| formula | system | theory | remark | molecular adsorption energy (negative if bound) [eV] |
|---|---|---|---|---|
| amorphous SiO2 with 4.1 OH/nm² | tricarbonyl(trimethylenemethane)ruthenium adsorbed on a full inhibitor layer of benzotriazole (bound by benzotriazole + OH* → C6H4N3* + H2O; 2.1 per nm²), less one molecule per cell,, slab cell with a surface area of 1.45 nm² | r2SCAN+rVV10 | not checked against measurements; one patch of a glass that a learned potential made; the reference layer relaxed to a lower form; the slab has a lower form | -0.73 |
| amorphous Si3N4 at coverages of 4.3 NH2/nm² and 4.3 NH/nm² after conversion of one N-H* site to N-WF5* by WF6 with release of HF | H2 adsorbed, slab cell with a surface area of 1.16 nm² | optB88-vdW//r2SCAN+rVV10 | not checked against measurements; one patch of a glass that a learned potential made; the precursor's own reaction is doubtful; the slab has a lower form | -0.12 |